triclinic CsP<sub>3</sub>O<sub>8</sub> (P-1) was studied in r2SCAN, where its calculated least direct gap equals 5.57 eV.
Within r²SCAN+rVV10, MgZr5N6 (C2/m) is found to have a shear modulus of 167 GPa and a Young's modulus of 410 GPa.
triclinic Ba<sub>4</sub>Ti<sub>11</sub>O<sub>26</sub> (P1) was studied in r²SCANh, where its electronic permittivity equals 4.61, its lowest optical vibration at Γ equals 61 cm⁻¹ and its highest vibration at Γ, with the longitudinal shift equals 942 cm⁻¹.
Heusler Rh<sub>2</sub>MnGe (Fm-3m) was studied in r2SCAN, where its density equals 10.07 g/cm³, its energy above competing phases equals -15 meV/atom, its cohesive energy equals 5.08 eV/atom and its states at Fermi level equals 0.28 per eV per atom.
orthorhombic Er<sub>4</sub>Ni<sub>3</sub>Ir (Pmm2) was studied in r2SCAN, where its phonon-limited resistivity at 300 K along the best direction in r2SCAN equals 23.25 μΩ cm.
Within r2SCAN, the (111) surface of NiCr2Te4 (Fd-3m) is found to have a work function of 4.92 eV.
monoclinic K<sub>2</sub>Nb<sub>3</sub>Cl<sub>9</sub> (C2/m) was studied in HSE06, where its calculated band gap equals 1.53 eV.
tetragonal Cu<sub>2</sub>AlBS<sub>4</sub> (I-4) was studied in r2SCAN, where its electronic permittivity by r2SCAN equals 6.81.